When Ba3GdLuS6 (barium gadolinium lutetium sulfide) [R-3c] is calculated with r2SCAN+rVV10, the mean Bader charge (Ba) is 1.49 e, the mean Bader charge (Gd) is 1.89 e, the mean Bader charge (Lu) is 1.93 e and the mean Bader charge (S) is -1.38 e.

We ran r2SCAN on Ba3Pd4Ag2 intermetallic [C2/m] and found that its mean Bader charge (Ba) is 1.30 e, its mean Bader charge (Pd) is -0.75 e and its mean Bader charge (Ag) is -0.44 e.

We ran r2SCAN+U on GaCrO3 (gallium chromium oxide) [C2/c] and found that its mean Bader charge (Ga) is 1.94 e, its mean Bader charge (Cr) is 1.90 e and its mean Bader charge (O) is -1.28 e.

When Sr3Pt7B2 (strontium platinum boride) [R-3m] is calculated with r2SCAN, the mean Bader charge (Sr) is 1.39 e, the mean Bader charge (Pt) is -0.69 e and the mean Bader charge (B) is 0.32 e.

When La2YIr9 intermetallic [R-3m] is calculated with r2SCAN, the mean Bader charge (La) is 1.52 e, the mean Bader charge (Y) is 1.88 e and the mean Bader charge (Ir) is -0.55 e.

We ran r2SCAN on SrCa2F7 (strontium calcium fluoride) [Cm] and found that its mean Bader charge (Sr) is 1.72 e, its mean Bader charge (Ca) is 1.71 e and its mean Bader charge (F) is -0.73 e.

We ran r2SCAN+U on Rb2MoF6 (rubidium molybdenum fluoride) [P-3m1] and found that its mean Bader charge (Rb) is 0.92 e, its mean Bader charge (Mo) is 2.61 e and its mean Bader charge (F) is -0.74 e.

We ran r2SCAN on La7Zn3N2 (lanthanum zinc nitride) [Cmmm] and found that its mean Bader charge (La) is 1.13 e, its mean Bader charge (Zn) is -1.41 e and its mean Bader charge (N) is -1.84 e.

We ran r2SCAN on CrZn3 intermetallic [I4/mmm] and found that its mean Bader charge (Cr) is 0.56 e and its mean Bader charge (Zn) is -0.19 e.

When NiRuCuSi (nickel ruthenium copper silicide) [F-43m] is calculated with r2SCAN, the mean Bader charge (Ni) is -0.09 e, the mean Bader charge (Ru) is -0.66 e, the mean Bader charge (Cu) is 0.17 e and the mean Bader charge (Si) is 0.58 e.

When Zr2Ti3Si4 (zirconium titanium silicide) [P2_1/c] is calculated with r2SCAN, the mean Bader charge (Zr) is 1.41 e, the mean Bader charge (Ti) is 1.20 e and the mean Bader charge (Si) is -1.60 e.

When C13H11F6N4P [P21/m] is calculated with r2SCAN+rVV10, the mean Bader charge (C) is 0.38 e, the mean Bader charge (H) is 0.12 e, the mean Bader charge (P) is 4.00 e, the mean Bader charge (N) is -1.32 e and the mean Bader charge (F) is -0.83 e.